Computed values

formula  space group  system  theory  result
bunsenite (NiO)  -  temperature: 300, grain: 20  Boltzmann equation in the hybrid HSE06  HSE06-BTE average phonon linewidth normalized by frequency at 300 K 1.52 %; off-diagonal fraction κOD/κL at 300 K from phonon Boltzmann transport at the HSE06 level 0.36 %
K₄NaGaV₄O₁₄  P4̄  temperature: 300  Boltzmann equation in the hybrid HSE06  HSE06-BTE average phonon linewidth normalized by frequency at 300 K 18.04 %
β-PbTeO₃  -  temperature: 300  Boltzmann equation in the hybrid HSE06  HSE06-BTE average phonon linewidth normalized by frequency at 300 K 9.12 %
AgCuVO₄  Pnma  temperature: 300  Boltzmann equation in the hybrid HSE06  HSE06-BTE average phonon linewidth normalized by frequency at 300 K 4.47 %; off-diagonal fraction κOD/κL at 300 K from phonon Boltzmann transport at the HSE06 level 29.15 %
CuPdO2  Pmna  temperature: 300  Boltzmann equation in the hybrid HSE06  HSE06-BTE average phonon linewidth normalized by frequency at 300 K 0.50 %; off-diagonal fraction κOD/κL at 300 K from phonon Boltzmann transport at the HSE06 level 0.16 %
CrGeO3  P-31m  temperature: 300  Boltzmann equation in the hybrid HSE06  HSE06-BTE average phonon linewidth normalized by frequency at 300 K 0.47 %; off-diagonal fraction κOD/κL at 300 K from phonon Boltzmann transport at the HSE06 level 0.43 %
CrF₂  P4₂/mnm  temperature: 300  Boltzmann equation in the hybrid HSE06  HSE06-BTE average phonon linewidth normalized by frequency at 300 K 2.76 %; off-diagonal fraction κOD/κL at 300 K from phonon Boltzmann transport at the HSE06 level 2.54 %
WMoGe₂As₂  Cm  temperature: 300  Boltzmann equation in the hybrid HSE06  HSE06-BTE average phonon linewidth normalized by frequency at 300 K 0.26 %; off-diagonal fraction κOD/κL at 300 K from phonon Boltzmann transport at the HSE06 level 0.21 %